According to r2SCAN, N$_4$NiSc$_5$ (space group P6$_3$/mmc) has a shear modulus of 104 GPa and a Young's modulus of 259 GPa.